Calculated properties

compound	space group	case	theory	remark	result	measured
L12 AuAg3	Pm-3m, No. 221	-	PET-OMat-S (machine-learned potential)	-	heat of formation -0.1 eV atom⁻¹	-
Hf3Zr2TiN6	C2/m	(100) surface, 14.2 Å film	DFT-PBEsol	-	surface energy 2.9 J m-2	-
zinc-blende InAs	F-43m	neutral In interstitial, 32-atom cell, In-rich	AM05	doubtful: it includes the strain energy of another functional's geometry	formation enthalpy 2.6 eV	-
YScSiO5	C2	neutral Y interstitial, 32-atom cell	DFT-PBEsol	-	total spin magnetic moment of the cell 1 μ_B; max. atomic spin moment m_s 0.253 μ_B	-
In2Ga2SeSTe2	-	sheet	HSE06@PBE	doubtful	electron affinity (EA) 3.6 eV	-
CdGa2	P-3m1	Al substituting for Ga, 1 in 18	vdW-DF	doubtful	density of states within about 0.4 eV of the Fermi energy 0.348 states/eV per atom	-
CdZn3O4	P3m1	neutral Zn-on-Cd antisite, 32-atom cell, from the pure elements	revPBE	doubtful: it includes the strain energy of another functional's geometry	formation enthalpy -1.8 eV	-
Sn2SiGe3	P3m1	(11-20) surface, 4.2 Å film, hydrogen-capped	DFT-PBE	-	electron affinity (EA) 3.3 eV	-
In2Hf2O7	C2/m	-	DFT-PBE	-	lattice constant a 6.798 Å; lattice parameter b 9.231 Å; unit-cell parameter c 5.530 Å; volumetric mass density 6.792 g/cm^3; average distance from each atom to its closest neighbor 2.001 Å; β (conventional cell) 100.2 degrees	-
Si5C3Ge2	C2, No. 5	neutral antisite carbon on the germanium sublattice, 30-atom supercell, referenced to the pure elements	DFT-PBE	doubtful: it includes the strain energy of another functional's geometry	formation enthalpy -0.3 eV	-
Al2NP	R3m, No. 160	-	PET-OMat-S (machine-learned potential)	-	heat of formation -0.7 eV atom⁻¹	-
magnesium dioxide	R-3m, No. 166	-	DFT-r2SCAN	doubtful: it includes the strain energy of another functional's geometry	heat of formation -1.9 eV atom⁻¹	MgO2 (Pa-3): formation enthalpy = -148.9 kcal/mol (298 K)
C11b Zr2Cu	-	(110) slab, film 11.3 angstroms in thickness	MS2	-	WF 3.9 eV	-
HfZrC2 (hafnium zirconium carbide)	P4/mmm, No. 123	neutral zirconium vacancy, 32 atoms per supercell	DFT-r2SCAN	-	density of states within about 0.4 eV of the Fermi energy 0.237 states/eV per atom	-
Zr2AlN3 (zirconium aluminum nitride)	I4/mmm, No. 139	(001) slab, film 6.7 angstroms in thickness	DFT-PBEsol	-	density of states within about 0.2 eV of the Fermi energy 0.346 states/eV per atom	-
K5AuP2 (potassium gold phosphide)	P6_3/mmc, No. 194	-	DFT-PBEsol	-	heat of formation -0.4 eV atom⁻¹	-
PdNiSi2	Pmn21	(100) surface, 10.2 Å film	SevenNet-l3i5 (machine-learned potential)	-	surface energy 1.4 J m-2	-
Ga2Sc2InYN6	C2, No. 5	-	DFT-PBE	-	volume 12 Å3/atom	-
MoWSeTe3	P3m1, No. 156	selenium-site chlorine, 1 of 4 replaced	PET-OMAD-S (machine-learned potential)	doubtful: it includes the strain energy of another functional's geometry	energy of substitution 0.5 eV	-
PbMg3Se2Te2	R3m	Ag substituting for Mg (site 1 of 3), 1 in 12	DFT-PBE	doubtful: the moment doesn't fit the electron count, so bands are partly filled on this k-mesh	total spin magnetic moment of the cell 0.558 μ_B; max. atomic spin moment m_s 0.072 μ_B	-
IrPt	R-3m	neutral Pt-on-Ir antisite, 32-atom cell	optB88-vdW	-	density of states within about 0.4 eV of the Fermi energy 1.319 states/eV per atom	-
Mn2Au5	C2/m	-	DFT (LDA)	-	net magnetization 1.2 μB per atom	-
B2 caesium bromide	-	-	PBE+D3(BJ)	-	volume 40 Å3/atom	-
GaSc5N6 (gallium scandium nitride)	P-6m2, No. 187	neutral scandium vacancy (site 2 of 3), 36 atoms per supercell	DFT-PBEsol	-	max. atomic spin moment m_s 0.176 μ_B	-
SnZrN2Cl2	C2/m, No. 12	2D form, 2 monolayers	PBE+D3(BJ)	-	electron affinity (EA) 5.7 eV	-
Hf2TiVO8 (hafnium titanium vanadium oxide)	Cm, No. 8	-	DFT-r2SCAN	-	max. atomic spin moment m_s 1.012 μ_B; E_mix (ref. Ti3VO8 and Hf3VO8, both Cm) 20.00 meV/atom	-
In3AsSb2	Imm2, No. 44	(010) slab, film 13.5 angstroms in thickness	rSCAN	-	computed minimum direct band gap 0.640 eV	-
PbSbAsO6	P312	(11-20) surface, 7.8 Å film	DFT-PBE	-	surface energy 0.8 J m-2	-
MnCoNi6 intermetallic	P4/mmm, No. 123	neutral antisite nickel on the cobalt sublattice, 32-atom supercell, referenced to the pure elements	DFT-PBEsol	-	formation enthalpy 0.0 eV	-
LiF	Fm-3m	(001) surface, 4.0 Å film	PBE+D3(BJ)	-	electron affinity (EA) 0.9 eV	LiF (Fm-3m): electron affinity = 1 eV (nanostructure, 15 nm nanocrystalline film on Si(001), not epitaxial, (e)
Ru2GeSi	P2_1, No. 4	(100) slab, film 4.8 angstroms in thickness	DFT-PBE	-	surface energy 1.7 J m-2	-
Mo2VS4Se2	Cm	sheet, 1 layer	PBE+D3(BJ)	-	average distance from each atom to its closest neighbor 2.396 Å; height difference Δz between the highest and lowest atoms 3.282 Å; lattice constant a 3.200 Å; lattice parameter b 16.65 Å	-